{"compound": "ScTiCu2Si2", "space_group": "No. 11", "method": "DFT-PBEsol", "atomic volume [Å³ per atom]": 14.3}